DFT results

Crystal & Symmetry & System & Theory & Result \\
\hline
L10 NiPt & - & Cd$_\text{Pt}$ center, x_Cd = 6.25% & PBEsol+DMFT & largest persistent d-electron local moment in the paramagnet 0.317 μB; largest instantaneous d-electron local moment 1.062 μB \\
FeBiO$_{4}$ & Cmmm, No. 65 & neutral Va$_\text{O}$ center (4-fold site), cell size N$_{atoms}$ = 24 & PBEsol+DMFT & largest persistent d-electron local moment in the paramagnet 4.662 μB; largest instantaneous d-electron local moment 4.696 μB \\
gamma titanium monoaluminide & - & Ge$_\text{Al}$ center, substitution level 1/16 & PBEsol+DMFT & largest persistent d-electron local moment in the paramagnet 0.283 μB; largest instantaneous d-electron local moment 1.659 μB \\
LaMnFeSi2 & I-4m2 & (100) surface, 4.0 Å film & PBEsol+DMFT & largest persistent d-electron local moment in the paramagnet 3.598 μB; largest instantaneous d-electron local moment 3.726 μB \\
LiCrGe$_{2}$O$_{6}$ & C2/c, No. 15 & (001) face, thickness t = 10.2 Å & PBEsol+DMFT & largest persistent d-electron local moment in the paramagnet 2.926 μB; largest instantaneous d-electron local moment 3.051 μB \\
HfMn$_{2}$Al$_{4}$ & I4/mmm, No. 139 & - & PBEsol+DMFT & largest persistent d-electron local moment in the paramagnet 1.808 μB; largest instantaneous d-electron local moment 2.563 μB \\
rhombohedral tetraaluminium tricarbide & R$\bar{3}$m, No. 166 & Cr$_\text{Al}$ center (4-fold site), substitution level 1/36 & PBEsol+DMFT & largest persistent d-electron local moment in the paramagnet 2.577 μB; largest instantaneous d-electron local moment 2.936 μB \\
Ti2CoPd & P4/mmm & - & PBEsol+DMFT & largest persistent d-electron local moment in the paramagnet 0.395 μB; largest instantaneous d-electron local moment 1.651 μB; quasiparticle mass renormalisation 1.400 \\